pristine W(110), reaction Hf(NMe2)4 → C8H23HfN4* + H* (by C-H scission; Hf(NMe2)4 = tetrakis(dimethylamido)hafnium) at a full inhibitor layer of aniline (bound by aniline → C6H6N* + ½ H2; 2.7 per nm²), 1.48 nm² supercell | r2SCAN+rVV10 (remark: an unconfirmed saddle; the inhibitors move aside, over an unknown barrier) | reacting C-H distance at the transition state 1.63 Å | reacting H-W distance at the transition state 2.67 Å | reacting C-W distance at the transition state 3.74 Å